Task: estimate the DFT-HSE06 result for HfGaSe (P4/nmm, no. 129).
Answer: calculated band gap E_g 0.0 eV

Task: estimate the DFT-HSE06 result for Tl3Cd2I7 (Pbam).
Answer: calculated band gap E_g 2.4 eV

Q: What does DFT-HSE06 give for Cd4SeF6 (R-3m)?
A: The calculated band gap E_g is 1.3 eV.

Q: What does r²SCAN+U give for K₄Na₂FeH₃F₁₂ (P2, no. 3)?
A: The calculated band gap E_g is 4.0 eV.

Task: estimate the DFT-HSE06 result for AlSbO4 (Cmmm).
Answer: calculated band gap E_g 3.8 eV

Q: What does DFT-r2SCAN give for Na2PbSnF6 (R3)?
A: The calculated band gap E_g is 4.2 eV.

Task: estimate the DFT-HSE06 result for FeCsI₄ (P2₁/c, no. 14).
Answer: calculated band gap E_g 2.2 eV

Task: estimate the DFT-HSE06 result for Sn₈In₆S₁₉ (P1, no. 1).
Answer: calculated band gap E_g 1.0 eV

Task: estimate the DFT-r2SCAN result for Ir₂LaGeAs (P4/nmm, no. 129).
Answer: calculated band gap E_g 0.0 eV

Task: estimate the DFT-HSE06 result for Zn₂Ba₂AsPO (Cm, no. 8).
Answer: calculated band gap E_g 1.6 eV

Task: estimate the DFT-r2SCAN result for CuCoY₂ (P2₁/m, no. 11).
Answer: calculated band gap E_g 0.0 eV

Task: estimate the DFT-HSE06 result for NpRb₂Cs₃F₉ (P3̄m1, no. 164).
Answer: calculated band gap E_g 4.2 eV

Task: estimate the DFT-r2SCAN result for ZnAu₂ (I4/mmm, no. 139).
Answer: calculated band gap E_g 0.0 eV

Task: estimate the DFT-HSE06 result for TiCrSe₃ (P2₁/m, no. 11).
Answer: calculated band gap E_g 0.5 eV

Task: estimate the DFT-HSE06 result for HgAg₂K₃F₉ (C2/m, no. 12).
Answer: calculated band gap E_g 0.5 eV

Task: estimate the DFT-r2SCAN result for Ba2YRhO6 (Fm-3m).
Answer: calculated band gap E_g 0.0 eV

Q: What does r²SCAN+U give for TaCr₂Ba₃O₉ (Ama2, no. 40)?
A: The calculated band gap E_g is 0.2 eV.

Q: What does DFT-HSE06 give for TiAg₂K₂S₄ (P4₂/mcm, no. 132)?
A: The calculated band gap E_g is 2.3 eV.

Q: What does DFT-r2SCAN give for PdRh₃B₂ (C2/m, no. 12)?
A: The calculated band gap E_g is 0.0 eV.

Task: estimate the DFT-HSE06 result for langasite-type TaGa₃Sr₃Si₂O₁₄.
Answer: calculated band gap E_g 5.8 eV

Q: What does DFT-HSE06 give for Fr₃B₁₂H₁₂Cl (R3̄m, no. 166)?
A: The calculated band gap E_g is 6.0 eV.

Q: What does r²SCAN+rVV10 give for KAuI2 (R-3m)?
A: The calculated band gap E_g is 3.3 eV.

Q: What does DFT-HSE06 give for C₁₂H₆N₂O₂S₂ (P2₁/c, no. 14)?
A: The calculated band gap E_g is 1.6 eV.

Task: estimate the DFT-r2SCAN result for Ca₂Li₂Si₅O₁₃ (P1̄, no. 2).
Answer: calculated band gap E_g 5.6 eV